[PBEsol] PbGaSnH (space group P3m1): density = 8.063 g/cm³, mean distance to the nearest neighbour = 2.170 Å, lattice constant a = 4.440 Å, lattice constant c = 4.785 Å, mean distance from the Pb site to its 3 nearest neighbours = 2.566 Å
[r²SCAN] AgNi2Sn (space group Fm-3m): formation energy = -0.01 eV per atom